{"formula": "MoP2", "sg": "C2/m, #12", "case": "-2.4% axial strain in the [001] direction", "xc": "DFT-LDA", "average DOS within approximately ±0.2 eV of the Fermi level [states/eV per atom]": 0.264, "strain energy [meV atom⁻¹]": 8.682, "σ_uniaxial (tensile > 0) [GPa]": -7.765}
{"formula": "CoAg", "sg": "P4/nmm, #129", "case": "with the lattice vectors of CoPt", "xc": "r2SCAN meta-GGA", "average DOS within approximately ±0.2 eV of the Fermi level [states/eV per atom]": 0.592, "average Fermi velocity [10⁵ m/s]": 4.490, "spin polarization near the Fermi level [%]": -59.04, "largest on-site spin moment [μ_B]": 1.927, "orbital magnetic moment of the most magnetic element [μ_B]": 0.080}
{"formula": "Nb3Au2", "sg": "I4/mmm, #139", "case": "-1.5% axial strain in the [001] direction", "xc": "vdW-DF2", "average DOS within approximately ±0.2 eV of the Fermi level [states/eV per atom]": 0.687}
{"formula": "Pt2VTeSe5", "sg": "Cm, #8", "xc": "DFT (PBEsol)", "average DOS within approximately ±0.2 eV of the Fermi level [states/eV per atom]": 0.325, "spin polarization near the Fermi level [%]": -1.07, "Hill shear modulus [GPa]": 26.24, "E_Hill [GPa]": 66.51, "largest on-site spin moment [μ_B]": 0.827, "isotropic Poisson ratio (VRH)": 0.267}
{"formula": "U2N2Te", "sg": "I4/mmm, #139", "xc": "r2SCAN meta-GGA", "average DOS within approximately ±0.2 eV of the Fermi level [states/eV per atom]": 0.677, "spin polarization near the Fermi level [%]": 100, "largest on-site spin moment [μ_B]": 1.958}
{"formula": "SrMg2Pd", "sg": "Cmcm, #63", "xc": "DFT-LDA", "remark": "doubtful: the k-mesh, or the interpolation on it, may be too coarse", "average DOS within approximately ±0.2 eV of the Fermi level [states/eV per atom]": 0.612}
{"formula": "W2Mn3Co", "sg": "R-3m", "case": "on the lattice of Nb2Mn3Co", "xc": "DFT (PBEsol)", "average DOS within approximately ±0.2 eV of the Fermi level [states/eV per atom]": 1.118}
{"formula": "NpAl3", "sg": "Pm-3m, #221", "case": "+1.5% axial strain in the [110] direction", "xc": "LDA (VWN)", "remark": "not the ground state", "average DOS within approximately ±0.2 eV of the Fermi level [states/eV per atom]": 1.991, "average Fermi velocity [10⁵ m/s]": 1.164, "spin polarization near the Fermi level [%]": 74.31, "largest on-site spin moment [μ_B]": 3.338, "measured": "unstrained NpAl3 (AuCu3 type, Pm-3m): ordered moment = 1.2 μB (for Np, neutron diffraction or Mössbauer)"}
{"formula": "YZnAl4", "sg": "F-43m, #216", "case": "with the lattice vectors of YMgAl4", "xc": "r2SCAN meta-GGA", "average DOS within approximately ±0.2 eV of the Fermi level [states/eV per atom]": 0.625}
{"formula": "CeCoNiAs2", "sg": "P4/nmm, #129", "case": "-3.6% axial strain in the [110] direction", "xc": "rMS-RPBEl", "average DOS within approximately ±0.2 eV of the Fermi level [states/eV per atom]": 0.654}
{"formula": "VPtS2Se2", "sg": "Pm, #6", "xc": "rev-vdW-DF2", "average DOS within approximately ±0.2 eV of the Fermi level [states/eV per atom]": 0.371, "spin polarization near the Fermi level [%]": 67.53, "largest on-site spin moment [μ_B]": 1.039}
{"formula": "rock-salt CoO", "sg": "Fm-3m", "case": "+1.6% biaxial strain in the (110) plane, other dimensions held", "xc": "DFT-LDA", "remark": "not the ground state", "average DOS within approximately ±0.2 eV of the Fermi level [states/eV per atom]": 2.064, "average Fermi velocity [10⁵ m/s]": 1.478, "spin polarization near the Fermi level [%]": -67.94, "largest on-site spin moment [μ_B]": 2.253, "measured": "unstrained CoO (Fm-3m): ordered moment = 3.8 μB (for Co, bulk)"}
{"formula": "PdNb2Se6", "sg": "C2/m, #12", "case": "biaxially strained by -0.5% in the (100) plane", "xc": "rVV10", "average DOS within approximately ±0.2 eV of the Fermi level [states/eV per atom]": 0.201, "strain energy [meV atom⁻¹]": 0.361, "mean in-plane stress (negative in compression) [GPa]": -0.480}
{"formula": "CrAl2Mo2C5", "sg": "R3m, #160", "xc": "SCAN+rVV10", "average DOS within approximately ±0.2 eV of the Fermi level [states/eV per atom]": 0.455, "spin polarization near the Fermi level [%]": 16.75, "largest on-site spin moment [μ_B]": 2.075}
{"formula": "Pd3Ag2", "sg": "P4/mmm", "xc": "r2SCAN meta-GGA", "average DOS within approximately ±0.2 eV of the Fermi level [states/eV per atom]": 0.745}
{"formula": "Fe3Co5", "sg": "Pmm2, #25", "case": "with the lattice vectors of Ir3Co5", "xc": "DFT (PBEsol)", "remark": "doubtful: a control may not isolate what it is meant to, or may not be quite as described", "average DOS within approximately ±0.2 eV of the Fermi level [states/eV per atom]": 0.908, "spin polarization near the Fermi level [%]": -62.88, "largest on-site spin moment [μ_B]": 2.713}
{"formula": "Zr2FeIr2CoAl2", "sg": "P-4m2, #115", "case": "+1.5% axial strain in the [001] direction", "xc": "r2SCAN meta-GGA", "remark": "doubtful: the cells may be in different spin or electronic states, so their differences needn't come from the stated change", "average DOS within approximately ±0.2 eV of the Fermi level [states/eV per atom]": 0.282, "spin polarization near the Fermi level [%]": 3.19, "largest on-site spin moment [μ_B]": 1.403, "strain energy [meV atom⁻¹]": 1.782, "σ_uniaxial (tensile > 0) [GPa]": 1.786}
{"formula": "Nb3FeCu", "sg": "Fmmm, #69", "case": "biaxially strained by -1.5% in the (001) plane", "xc": "r2SCAN meta-GGA", "average DOS within approximately ±0.2 eV of the Fermi level [states/eV per atom]": 1.112, "strain energy [meV atom⁻¹]": 4.154, "mean in-plane stress (negative in compression) [GPa]": -2.522}
{"formula": "NbMoCdC", "sg": "P-3m1, #164", "xc": "DFT (PBEsol)", "average DOS within approximately ±0.2 eV of the Fermi level [states/eV per atom]": 0.580, "Hill shear modulus [GPa]": 94.78, "E_Hill [GPa]": 240.2, "elastic stiffness coefficient c11 [GPa]": 321.9, "elastic stiffness coefficient c12 [GPa]": 101.7, "elastic stiffness coefficient c13 [GPa]": 109.9}
{"formula": "Sc3NiZn2", "sg": "P-3m1, #164", "case": "P = 12 GPa", "xc": "HSE06 hybrid DFT", "remark": "doubtful: the run may have ended in a false, metastable or unconverged electronic or spin state", "average DOS within approximately ±0.2 eV of the Fermi level [states/eV per atom]": 0.460}
{"formula": "Mg4YSe5", "sg": "I4/mmm, #139", "xc": "BLYP", "average DOS within approximately ±0.2 eV of the Fermi level [states/eV per atom]": 0.210}
{"formula": "Mg3Pd4Hg2", "sg": "P-3m1", "xc": "DFT-LDA", "average DOS within approximately ±0.2 eV of the Fermi level [states/eV per atom]": 0.356}
{"formula": "LaLiCu2Ni2", "sg": "P-3m1, #164", "xc": "OFR2", "average DOS within approximately ±0.2 eV of the Fermi level [states/eV per atom]": 0.573}
{"formula": "Hg2BeTe3", "sg": "P-3m1, #164", "xc": "HSE06 hybrid DFT", "average DOS within approximately ±0.2 eV of the Fermi level [states/eV per atom]": 0.447}
{"formula": "Ni5Si", "sg": "P-62m, #189", "xc": "r2SCAN meta-GGA", "average DOS within approximately ±0.2 eV of the Fermi level [states/eV per atom]": 1.194}
{"formula": "Cu2In2SnSb", "sg": "R3m, #160", "xc": "HSE06 hybrid DFT", "remark": "doubtful", "average DOS within approximately ±0.2 eV of the Fermi level [states/eV per atom]": 0.325}
{"formula": "Sc2AlCo3", "sg": "R-3m, #166", "xc": "TM", "average DOS within approximately ±0.2 eV of the Fermi level [states/eV per atom]": 1.132}
{"formula": "Hf4InGaC2", "sg": "R-3m", "xc": "HSE06 hybrid DFT", "average DOS within approximately ±0.2 eV of the Fermi level [states/eV per atom]": 0.210}
{"formula": "WVTe4", "sg": "Cm, #8", "xc": "r²SCAN+rVV10", "average DOS within approximately ±0.2 eV of the Fermi level [states/eV per atom]": 0.407}
{"formula": "MnBi2O6", "sg": "P-31m, #162", "case": "with the lattice vectors of MgBi2O6", "xc": "r2SCAN meta-GGA", "average DOS within approximately ±0.2 eV of the Fermi level [states/eV per atom]": 0.336, "spin polarization near the Fermi level [%]": -5.18}
{"formula": "Ta3Os", "sg": "Pm-3n, #223", "case": "-1.5% axial strain in the [110] direction", "xc": "DFT-LDA", "average DOS within approximately ±0.2 eV of the Fermi level [states/eV per atom]": 0.590}
{"formula": "B2 IrAl", "sg": "Pm-3m", "case": "-0.75% biaxial strain in the (111) plane", "xc": "optB88-vdW", "average DOS within approximately ±0.2 eV of the Fermi level [states/eV per atom]": 0.372, "strain energy [meV atom⁻¹]": 1.980, "mean in-plane stress (negative in compression) [GPa]": -3.258}